Calculated properties

r²SCAN predicts that AgPdTa3 (I4mm) has a wavelength of the reflectance dip of 470 nm and a reflectance at the dip of 51 %.
r²SCAN gives Ga2Ti3N (P4132) a wavelength of the reflectance dip of 740 nm and a reflectance at the dip of 44 %.
r²SCAN predicts that Sn2InSc2 (P4/mbm) has a wavelength of the reflectance dip of 390 nm and a reflectance at the dip of 53 %.
r²SCAN gives Ti6BAs2 (P-62m) a wavelength of the reflectance dip of 460 nm and a reflectance at the dip of 41 %.
r²SCAN gives Ru5NbSc2B2 (P4/mbm) a wavelength of the reflectance dip of 740 nm and a reflectance at the dip of 43 %.
r²SCAN predicts that BiAuAg (F-43m) has a wavelength of the reflectance dip of 730 nm and a reflectance at the dip of 20 %.
r²SCAN gives GaRu4Y5 (P4/mmm) a wavelength of the reflectance dip of 450 nm and a reflectance at the dip of 40 %.
r²SCAN predicts that VSiP (C2/m) has a wavelength of the reflectance dip of 530 nm and a reflectance at the dip of 52 %.
r²SCAN gives Ga3Ni2Mg4 (C2/m) a wavelength of the reflectance dip of 520 nm and a reflectance at the dip of 53 %.
r²SCAN gives NiMoP2 (P63/mmc) a wavelength of the reflectance dip of 720 nm and a reflectance at the dip of 47 %.
r²SCAN gives InPtEr (P-62m) a wavelength of the reflectance dip of 700 nm and a reflectance at the dip of 44 %.
r²SCAN predicts that Sc2TeS (R3m) has a wavelength of the reflectance dip of 420 nm and a reflectance at the dip of 30 %.
r²SCAN predicts that Al12Ni7Y2 (P-6) has a wavelength of the reflectance dip of 440 nm and a reflectance at the dip of 48 %.
r²SCAN predicts that Al3CuNi2Sc3 (P-62m) has a wavelength of the reflectance dip of 670 nm and a reflectance at the dip of 53 %.
r²SCAN gives In4Au3Ca2 (Pnma) a wavelength of the reflectance dip of 570 nm and a reflectance at the dip of 59 %.
r²SCAN+rVV10 gives NbTiTe4 (P2/m) a wavelength of the reflectance dip of 600 nm and a reflectance at the dip of 32 %.
r²SCAN gives AuPt2LaSi (P4/nmm) a wavelength of the reflectance dip of 510 nm and a reflectance at the dip of 37 %.
r²SCAN predicts that PtRu2Zr3 (P4/mmm) has a wavelength of the reflectance dip of 410 nm and a reflectance at the dip of 43 %.
r²SCAN predicts that Al2RhHf6 (P-62m) has a wavelength of the reflectance dip of 460 nm and a reflectance at the dip of 49 %.
r²SCAN predicts that AuCa2Ge3 (Fmmm) has a wavelength of the reflectance dip of 690 nm and a reflectance at the dip of 39 %.
r²SCAN gives AgCu2Mg3Y3 (P-62m) a wavelength of the reflectance dip of 420 nm and a reflectance at the dip of 51 %.
r²SCAN gives Y2SiAs (Cmcm) a wavelength of the reflectance dip of 620 nm and a reflectance at the dip of 32 %.
r²SCAN predicts that Ga3MgLa (Cmcm) has a wavelength of the reflectance dip of 580 nm and a reflectance at the dip of 47 %.
r²SCAN gives Sn4Au2Ba3 (C2/m) a wavelength of the reflectance dip of 470 nm and a reflectance at the dip of 38 %.